With r2SCAN + spin-orbit coupling, we obtain for Sr4MgSi2N6 (space group Fddd) a SOC-corrected r2SCAN band gap of 2.49 eV.
With r2SCAN + spin-orbit coupling, we obtain for Rb4TlBr5 (space group I4/m, No. 87) a SOC-corrected r2SCAN band gap of 3.74 eV.
Calculations on SrRh2(P2O7)2 (space group P-1) with r2SCAN + spin-orbit coupling yield a SOC-corrected r2SCAN band gap of 1.83 eV.
Calculations on CsRb3Mg2Pb2 (space group Pm, No. 6) with r2SCAN + spin-orbit coupling yield a SOC-corrected r2SCAN band gap of 0.10 eV.
Calculations on K2NaTlP2 (space group Ibam, No. 72) with r2SCAN + spin-orbit coupling yield a SOC-corrected r2SCAN band gap of 0.99 eV.
Calculations on CsPtIO6 (space group P312, No. 149) with r2SCAN + spin-orbit coupling yield a SOC-corrected r2SCAN band gap of 2.34 eV.
Calculations on Cs2Rb3TlCl6 (space group C2/m, No. 12) with r2SCAN + spin-orbit coupling yield a SOC-corrected r2SCAN band gap of 4.35 eV.
With r2SCAN + spin-orbit coupling, we obtain for Na2CaPbF6 (space group R3, No. 146) a SOC-corrected r2SCAN band gap of 4.87 eV.
With r2SCAN + spin-orbit coupling, we obtain for TlAlSi3O8 (space group P-1, No. 2) a SOC-corrected r2SCAN band gap of 4.87 eV.
Calculations on Rb2TlGaF6 (space group Fm-3m) with r2SCAN + spin-orbit coupling yield a SOC-corrected r2SCAN band gap of 4.76 eV.
With r2SCAN + spin-orbit coupling, we obtain for Rb2Li2P2S6 (space group C2/m, No. 12) a SOC-corrected r2SCAN band gap of 2.84 eV.
Calculations on SrSn(SO4)2 (space group P-3, No. 147) with r2SCAN + spin-orbit coupling yield a SOC-corrected r2SCAN band gap of 3.95 eV.
With r2SCAN + spin-orbit coupling, we obtain for C22H28I2N4Ni (space group P-1, No. 2) a SOC-corrected r2SCAN band gap of 2.17 eV.
Calculations on BaSnS3 (space group Pnma, No. 62) with r2SCAN + spin-orbit coupling yield a SOC-corrected r2SCAN band gap of 1.17 eV.
Calculations on SrHf15O31 (space group P1) with r2SCAN + spin-orbit coupling yield a SOC-corrected r2SCAN band gap of 3.74 eV.
Calculations on Sr3Y(BO3)3 (space group R-3) with r2SCAN + spin-orbit coupling yield a SOC-corrected r2SCAN band gap of 5.35 eV.
With r2SCAN + spin-orbit coupling, we obtain for SnS (space group Cmcm, No. 63) a SOC-corrected r2SCAN band gap of 0.91 eV. Experimentally, SnS (orthorhombic, Pnma) has a band gap of 1.09 eV (300 K, direct).
With r2SCAN + spin-orbit coupling, we obtain for Li2ZrTiRh2Sn2 (space group P-4m2, No. 115) a SOC-corrected r2SCAN band gap of 1.21 eV.
Calculations on RbCuC2 (space group P42/mmc) with r2SCAN + spin-orbit coupling yield a SOC-corrected r2SCAN band gap of 1.98 eV.
With r2SCAN + spin-orbit coupling, we obtain for Sr2IrTaO6 (space group Fm-3m) a SOC-corrected r2SCAN band gap of 2.01 eV.
Calculations on K2Ca4Si8O21 (space group P-1, No. 2) with r2SCAN + spin-orbit coupling yield a SOC-corrected r2SCAN band gap of 5.29 eV.
Calculations on Ge3As2Se6 (space group R-3m) with r2SCAN + spin-orbit coupling yield a SOC-corrected r2SCAN band gap of 0.37 eV.
With r2SCAN + spin-orbit coupling, we obtain for CsAgTe2 (space group C2/m, No. 12) a SOC-corrected r2SCAN band gap of 0.31 eV.
With r2SCAN + spin-orbit coupling, we obtain for CsBeP (space group C2/m, No. 12) a SOC-corrected r2SCAN band gap of 2.09 eV.